Computed values

- Y2Ni3Ga (space group P63/mmc): r²SCAN Y 4d partial density of states at the Fermi level per eV per Y atom 0.60, Ni 3d partial density of states at the Fermi level per eV per Ni atom 0.58, Ga 4s partial density of states at the Fermi level per eV per Ga atom 0.023, Ga 4p partial density of states at the Fermi level per eV per Ga atom 0.72